formula, symmetry, theory, volume [Å³ per atom]
Na2InGaSe4, I-4, DFT-r2SCAN, 28
Mg3Ga, Pm-3m, DFT-r2SCAN, 20